Calculated properties

1. CuFe3Y6 (space group P-3, no. 147): DFT-PBE magnetization M 0.1 μ_B/atom
2. WNbTe3S, nanosheet: DFT-PBEsol enthalpy of formation -0.4 eV per atom
3. (11-20)-oriented AlYO3 surface (space group R-3c, no. 167), slab thickness = 8.0 Å: HSE06@PBE calculated smallest valence-to-conduction band gap at the same k-point 5.532 eV
4. (11-20)-oriented MoWTa surface (space group P3m1, no. 156), slab thickness = 11.3 Å: DFT-PBE electronic density of states near the Fermi level (within about 0.2 eV) 0.669 states/eV per atom
5. Ge6Si (space group C2/m, no. 12), Bi atom occupying a Ge lattice site (Bi_Ge) (site 4 of 6), 1 out of 36: DFT-PBE substitutional energy 1.2 eV
6. (001)-oriented β-TaNO surface, slab thickness = 5.1 Å: vdW-DF-cx electron affinity χ 4.9 eV
7. Ge2SnN4 (space group Cc, no. 9): HSE06@PBE calculated band gap 1.8 eV
8. cubic diamond (C), (111) surface plane, film thickness: 10.3 Å, termination: H: r²SCAN+D4 ionization energy 3.6 eV